Computed values

r2SCAN+U predicts that AlCoLiF6 [#102] has a ΔHf of -3.23 eV/atom. r²SCAN predicts that Ga3CuAs2Te2 [#115] has a bulk modulus K of 63 GPa. r2SCAN+rVV10 gives Sn3Te4 [#166] a computed E_gap of 0.00 eV. r²SCAN predicts that Rh2FeSe4 [#12] has a magnetization M of 0.00 μB per atom. Boltzmann equation in r2SCAN+rVV10 gives InSiS3 [#162] a r2SCAN BTE coherent share of κ_lat at 300 K of 2.67 %, a κL,max/κL,min (r2SCAN+vdW, 300 K) of 3.24, a smallest eigenvalue of the κL tensor at 300 K (r2SCAN-BTE) of 2.13 W/m-K, a mean phonon Γ/ω (r2SCAN+vdW, 300 K) of 1.9 % and a direction-averaged lattice contribution to the thermal conductivity at 300 K from Boltzmann transport theory at the r2SCAN level of 5.30 W/m-K. HSE06 with spin-orbit coupling where it matters, averaged at 300 K, over all directions predicts that chalcopyrite AlAgSe2 has an avg. mh* at the HSE06 level of 0.93 mₑ. PBEsol, Reuss's bound at 300 K gives Ga2Mn6C [#123] a PBEsol-calculated K_Reuss at 300 K of 148.5 GPa. Boltzmann equation in r2SCAN+rVV10, with Se's mass set to 127.6 predicts that Cd2SeS [P3m1] (temperature: 300, mass of: Se, mass: 127.6) has a coherence fraction κC/(κP + κC) at 300 K from r2SCAN BTE calculations with one element's mass modified of 1.12 %, a 4-phonon to total scattering rate ratio τ_4ph⁻¹/τ_tot⁻¹ for heat-carrying modes with one element's mass rescaled (phonon BTE, r2SCAN, 300 K) of 29.8 %, a phonon mean free path at 50% cumulative lattice thermal conductivity at 300 K (BTE, r2SCAN, one element's mass changed) of 71.7 nm, a BTE-calculated LTC along the a axis at 300 K using r2SCAN with one element assigned a different mass of 5.21 W/m-K, a phonon thermal conductivity along the b axis at T = 300 K from r²SCAN Boltzmann transport calculations with the mass of one atomic species modified of 5.21 W/m-K and a r²SCAN Boltzmann transport lattice thermal conductivity κ_lat along c at 300 K with an artificial mass for one element of 4.36 W/m-K.